1T-zirconium disulfide was studied in evGW0 from r2SCAN, where its minimum vertical QP gap in eigenvalue-only self-consistent GW with fixed W (evGW0) equals 2.85 eV.
BiKO2 in No. 15 was studied in evGW0 from r2SCAN, where its minimum vertical QP gap in eigenvalue-only self-consistent GW with fixed W (evGW0) equals 3.60 eV.
Ca2NF in I41/amd was studied in evGW0 from r2SCAN, where its minimum vertical QP gap in eigenvalue-only self-consistent GW with fixed W (evGW0) equals 3.90 eV.
WSi2N4 in No. 160 was studied in evGW0 from r2SCAN, where its minimum vertical QP gap in eigenvalue-only self-consistent GW with fixed W (evGW0) equals 3.18 eV.
TaZrLaO6 in No. 33 was studied in evGW0 from r2SCAN, where its minimum vertical QP gap in eigenvalue-only self-consistent GW with fixed W (evGW0) equals 6.48 eV.
SnAs2O7 in No. 5 was studied in evGW0 from r2SCAN, where its minimum vertical QP gap in eigenvalue-only self-consistent GW with fixed W (evGW0) equals 5.81 eV.
tin(IV) fluoride (SnF4) in No. 139 was studied in evGW0 from r2SCAN, where its minimum vertical QP gap in eigenvalue-only self-consistent GW with fixed W (evGW0) equals 8.47 eV.
yttrium oxyselenide (Y2O2Se) in No. 164 was studied in evGW0 from r2SCAN, where its minimum vertical QP gap in eigenvalue-only self-consistent GW with fixed W (evGW0) equals 4.13 eV.